Simulation summary

Crystal	Case	Functional	Remark	Thermodynamic threshold energy at 0 K [eV]
gas-phase reaction e + BCl$_2$(NCO) → BCl(NCO) + Cl⁺ + 2e	-	CCSD(T)//ωB97X-D3(BJ)	not checked against measurements	17.97
the gas-phase dissociative ionization e⁻ + HfS → Hf⁺ + S + 2 e⁻	-	CCSD(T)//ωB97X-D3(BJ)	not checked against measurements; includes a large, rough spin-orbit shift; an atom's spin-orbit lowering may be too small	12.47
gas-phase ion-pair formation e⁻ + CH2NHMe → MeN=CH2⁺ + H⁻ + e⁻	parent molecule: methylaminomethyl radical	PBE0-D3(BJ)//ωB97X-D3(BJ)	not checked against measurements	9.85
gas-phase ion-pair dissociation e⁻ + CFI → CI⁺ + F⁻ + e⁻	-	ωB97M-V//ωB97X-D3(BJ)	not checked against measurements; unsure, as CCSD(T) disagrees	10.25
the gas-phase dissociative electron attachment e⁻ + SnMeCl3 → SnCl3⁻ + CH3	-	r2SCAN-D4//ωB97X-D3(BJ)	not checked against measurements	-1.37
process e⁻ + MoCl$_2$(CO)$_2$ → MoCl$_2$(CO)⁻ + CO (DEA, gas phase)	-	B2GP-PLYP-D3(BJ)//ωB97X-D3(BJ)	not checked against measurements	-0.51
gas-phase ion-pair formation e⁻ + Sn(OH)(dmap) → Sn(OH)⁻ + dmap⁺ (rearranged) + e⁻	dmap: 1-dimethylamino-2-propoxo	r2SCAN-D4//ωB97X-D3(BJ)	not checked against measurements	8.05
gas-phase ion-pair formation e⁻ + InF3(NHMe2) → InF3⁻ + HNMe2⁺ + e⁻	-	r2SCAN-D4//ωB97X-D3(BJ)	not checked against measurements	7.05
electron-attachment-induced cleavage of vapor-phase ReO$_3$(NH$_2$) into neutral ReO$_2$(NH$_2$) and the atomic oxygen anion	-	B2GP-PLYP-D3(BJ)//ωB97X-D3(BJ)	not checked against measurements	4.65
gas-phase dissociative ionization e⁻ + MoO2Cl2(py) → MoO2Cl(py) + Cl⁺ + 2 e⁻	py: pyridine	ωB97M-V//ωB97X-D3(BJ)	not checked against measurements	16.15
gas-phase dissociative electron attachment e⁻ + BHMe → BH⁻ + CH3	-	PBE0-D3(BJ)//ωB97X-D3(BJ)	not checked against measurements	3.51
gas-phase dissociative ionization e⁻ + ZnEt(nBu) → ZnEt + nBu⁺ (rearranged) + 2 e⁻	-	r2SCAN-D4//ωB97X-D3(BJ)	not checked against measurements	9.73
gas-phase ion-pair dissociation e⁻ + GeH$_2$(CO) → GeH(CO)⁺ + H⁻ + e⁻	-	ωB97M-V//ωB97X-D3(BJ)	not checked against measurements	9.56
the gas-phase ion-pair formation e⁻ + Ir(acac)(cod) → Ir(cod)⁺ + acac⁻ + e⁻	acac: acetylacetonato, cod: 1,5-cyclooctadiene	ωB97M-V//ωB97X-D3(BJ)	not checked against measurements	8.28
dissociative electron attachment to gas-phase ZnCl(OSiH$_3$) forming SiH$_3$O⁻ and ZnCl	-	PBE0-D3(BJ)//ωB97X-D3(BJ)	not checked against measurements	1.12
gas-phase dissociative ionization e⁻ + AlCl2(NHMe) → AlCl(NHMe) + Cl⁺ + 2 e⁻	-	B2GP-PLYP-D3(BJ)//ωB97X-D3(BJ)	not checked against measurements	17.92
the gas-phase dissociative electron attachment e⁻ + In(O)H → InH + O⁻	-	r2SCAN-D4//ωB97X-D3(BJ)	not checked against measurements	2.10
gas-phase ion-pair process e⁻ + NH$_2$OH → NH$_2$⁺ + OH⁻ + e⁻	parent molecule: hydroxylamine	r2SCAN-D4//ωB97X-D3(BJ)	not checked against measurements	11.90
gas-phase reaction e + GeOCl$_2$ → GeOCl + Cl⁺ + 2e	-	ωB97M-V//ωB97X-D3(BJ)	not checked against measurements	16.26
the gas-phase ion-pair formation e⁻ + tBuCHO → (CH3)2CCHO⁺ + CH3⁻ + e⁻	parent molecule: 2,2-dimethylpropanal	CCSD(T)//ωB97X-D3(BJ)	not checked against measurements	11.44
gas-phase ion-pair formation e⁻ + Hf(tBu)Cl3 → Hf(tBu)Cl2⁺ (rearranged) + Cl⁻ + e⁻	-	r2SCAN-D4//ωB97X-D3(BJ)	not checked against measurements	8.32
the gas-phase dissociative ionization e⁻ + SiH2(NHtBu)2 → SiH2(NHtBu) + NHtBu⁺ (rearranged) + 2 e⁻	-	r2SCAN-D4//ωB97X-D3(BJ)	not checked against measurements	8.98
gas-phase dissociative ionization e⁻ + Nb(OMe)3 → Nb(OMe)2 + OCH3⁺ (rearranged) + 2 e⁻	-	r2SCAN-D4//ωB97X-D3(BJ)	not checked against measurements	11.20
electron-attachment-induced cleavage of vapor-phase SiF$_2$Cl$_2$ into neutral SiF$_2$Cl and the atomic chlorine anion	-	PBE0-D3(BJ)//ωB97X-D3(BJ)	not checked against measurements	1.28
gas-phase dissociative ionization e⁻ + CuCp(OH) → Cu(OH) + Cp⁺ + 2 e⁻	-	PBE0-D3(BJ)//ωB97X-D3(BJ)	not checked against measurements; the double hybrid and the other functionals disagree	10.44
gas-phase reaction e + WOCl$_4$(OH$_2$) → WOCl$_3$(OH$_2$) + Cl⁺ + 2e	-	r2SCAN-D4//ωB97X-D3(BJ)	not checked against measurements	15.88
gas-phase dissociative ionization e⁻ + SiCl3(NEtMe) → SiCl2(NEtMe)⁺ + Cl + 2 e⁻	-	PBE0-D3(BJ)//ωB97X-D3(BJ)	not checked against measurements	11.27
gas-phase ion-pair dissociation e⁻ + AlClI → AlCl⁺ + I⁻ + e⁻	-	CCSD(T)//ωB97X-D3(BJ)	not checked against measurements	7.79
gas-phase dissociative ionization e⁻ + Sn(allyl)Cl3 → Sn(allyl)Cl2 + Cl⁺ + 2 e⁻	-	B2GP-PLYP-D3(BJ)//ωB97X-D3(BJ)	not checked against measurements	16.42
gas-phase reaction e + CoH$_2$F → CoHF + H⁺ + 2e	-	ωB97M-V//ωB97X-D3(BJ)	not checked against measurements; unsure, as CCSD(T) disagrees; a ground state's spin is unsure; a species has a lower, rearranged form	14.15
gas-phase ion-pair formation e⁻ + B(CH2Ph)Cl2 → BCl2⁻ + CH2Ph⁺ + e⁻	-	r2SCAN-D4//ωB97X-D3(BJ)	not checked against measurements	9.81
electron-attachment-induced cleavage of vapor-phase La(SiH$_3$)Cl$_2$ into neutral La(SiH$_3$)Cl and the atomic chlorine anion	-	B2GP-PLYP-D3(BJ)//ωB97X-D3(BJ)	not checked against measurements	1.71